Task: estimate the GGA-PBEsol result for CMnSV (#156).
Answer: E_form -0.37 eV per atom

Q: What does GGA-PBE give for Mn substituting for Li in LiH2N (P42/ncm) (25% Mn) (remark: doubtful: the moment doesn't fit the electron count, so bands are partly filled on this k-mesh)?
A: The net spin magnetization integrated over the cell is 4.254 μ_B and the maximum spin magnetic moment on a single atom is 3.927 μ_B.

Q: What does GGA-PBEsol give for a neutral N vacancy (site 8 of 8) in GeSi5N8 (Pm) (28-atom cell)?
A: The average displacement of first-nearest-neighbor atoms away from the defect site is -0.086 Å and the greatest distance moved by any host atom is 0.174 Å.

Task: estimate the GGA-PBE result for the (10-10) surface of hcp silver (4.9 Å film) (remark: doubtful).
Answer: N(E) within ~0.2 eV of E_F 0.256 states/eV per atom

Q: What does GGA-PBEsol give for O4TiV (#113)?
A: The cell length a is 4.562 Å and the length of lattice vector c is 5.771 Å.

Q: What does GGA-PBE give for Fe2NiPt (#12)?
A: The cell length a is 8.695 Å, the unit-cell parameter b is 2.676 Å, the length of lattice vector c is 4.474 Å, the density ρ is 11.87 g/cm3, the avg. NN distance r_NN is 2.555 Å and the ∠(a, c) of the conventional cell is 100.9 °.

Q: What does LDA give for the (11-20) surface of ordered Ga0.2Al0.8Sb (#160) (4.4 Å film)?
A: The electron affinity (EA) is 3.71 eV.

Task: estimate the RPBE result for a 2D form of ordered W0.5Mo0.5Te2 (#12) (2 layers).
Answer: electron affinity (EA) 3.62 eV

Q: What does Stillinger-Weber (force field) give for the (10-10) surface of ordered ZnS0.5Se0.5 (#186) (6.7 Å film)?
A: The surface energy is 0.90 J/m².

Q: What does EAM (force field) give for Mo4W3 (#12)?
A: The V/N is 15.8 A^3/atom.

Q: What does LDA give for the (11-20) surface of Cd3S3Se2Zn2 (#160) (4.1 Å film)?
A: The computed band gap E_g is 2.41 eV.

Q: What does r²SCAN+rVV10 give for a neutral hafnium monovacancy (V_Hf) in ordered Hf0.25Zr0.75N (#166) (32-atom cell)?
A: The N(E) within ~0.4 eV of E_F is 0.274 states/eV per atom.

Task: estimate the LDA result for the (11-20) surface of NiSi4Ti (#166) (5.5 Å film).
Answer: N(E) within ~0.2 eV of E_F 0.590 states/eV per atom

Q: What does vdW-DF-cx give for the (11-20) surface of NiPt (#187) (6.7 Å film) (remark: doubtful: it includes the strain energy of another functional's geometry)?
A: The surface energy is 2.61 J/m².

Task: estimate the GGA-PBE result for As4GeK2Na2Si (#5).
Answer: cell length a 9.367 Å, unit-cell parameter b 12.93 Å, length of lattice vector c 6.538 Å, density ρ 3.046 g/cm3, avg. NN distance r_NN 2.755 Å and average distance from Ge to its 4 nearest neighbors 2.485 Å

Q: What does r²SCAN give for CsNaSe (F-43m)?
A: The cell length a is 7.867 Å, the density ρ is 3.204 g/cm3, the avg. NN distance r_NN is 3.406 Å and the average distance from Cs to its 4 nearest neighbors is 3.406 Å.

Task: estimate the GGA-PBE result for the (110) surface of CoGeNiSi (#25) (6.7 Å film).
Answer: work function Φ 4.69 eV

Q: What does GGA-PBEsol give for the (110) surface of full-Heusler MnNi2Sn (4.2 Å film)?
A: The avg. NN distance r_NN is 2.479 Å, the slab thickness d between the centres of the outermost atoms is 2.628 Å and the shortest interatomic distance is 2.437 Å.

Q: What does GGA-PBEsol give for a neutral hafnium-on-titanium antisite defect (Hf_Ti) in a sheet of Hf2S6Ti (36-atom cell)?
A: The electron affinity (EA) is 5.47 eV.

Q: What does r²SCAN+D4 give for a neutral gallium-on-antimony antisite defect (Ga_Sb) (site 1 of 6) in AlGa2Sb3 (#156) (36-atom cell) (remark: doubtful: the moment doesn't fit the electron count, so bands are partly filled on this k-mesh)?
A: The net spin magnetization integrated over the cell is 0.625 μ_B and the maximum spin magnetic moment on a single atom is 0.042 μ_B.

Q: What does r²SCAN give for rubidium trifluoromethoxide (#14)?
A: The cell length a is 5.690 Å, the unit-cell parameter b is 7.344 Å, the length of lattice vector c is 8.889 Å and the ∠(a, c) of the conventional cell is 90.86 °.

Task: estimate the GGA-PBE result for the (10-11) surface of Fe6Ge6Nb (#191) (7.7 Å film).
Answer: net magnetic moment μ 0.97 μB per atom

Q: What does HSE06@PBE give for the (100) surface of As2Ga3P (#31) (7.9 Å film)?
A: The ionization potential (IP) is 5.47 eV.

Q: What does rev-vdW-DF2 give for a sheet of CoC2N2S2 (C2/m) (1 layer)?
A: The cleavage energy is 0.26 J/m².

Task: estimate the LDA result for ordered In0.4Ga0.6P (#160).
Answer: harmonic average of the effective mass of holes over crystal directions 0.199 m₀

Q: What does r²SCAN give for a phosphorus-on-carbon substitution (P_C) (next to 3 Ti and 3 Zr) in C3Ti2Zr (#164) (1 in 12)?
A: The N(E) within ~0.4 eV of E_F is 0.177 states/eV per atom.

Q: What does PET-MAD-S 1.6+D3(BJ) (machine-learned potential) give for ordered InSe0.5S0.5 (#160)?
A: The VRH shear modulus G is 16.65 GPa, the VRH Young's modulus is 42.51 GPa, the single-crystal elastic constant C11 is 75.41 GPa, the single-crystal elastic constant C12 is 26.77 GPa, the single-crystal elastic constant C13 is 14.10 GPa and the single-crystal elastic constant C33 is 41.19 GPa.

Q: What does GGA-PBE give for the (0001) surface of alpha-hafnium (12.6 Å film)?
A: The surface energy is 1.72 J/m².

When undoped SiO2 (hexagonal, P3121) is measured, the band gap is 8.9 eV (direct).
Q: What does GGA-PBEsol give for a neutral H interstitial in SiO2 (Pna21) (24-atom cell)?
A: The computed largest spacing between adjacent energy levels near the Fermi level is 3.497 eV and the computed electronic gap between occupied and empty levels is 3.497 eV.

Task: estimate the mBJ result for GeHfN8Si4 (#6).
Answer: conduction-band effective mass 0.74 m₀

Task: estimate the GGA-PBEsol result for CoIr2 (#71) (remark: doubtful).
Answer: net magnetic moment μ 0.22 μB per atom

Task: estimate the GGA-PBE result for a neutral bismuth monovacancy (V_Bi) (next to 4 Se and 2 Te) in a sheet of BiSbSeTe2 (20-atom cell).
Answer: vertical height h between the lowest and highest atoms 7.509 Å, average displacement of first-nearest-neighbor atoms away from the defect site -0.066 Å and greatest distance moved by any host atom 0.765 Å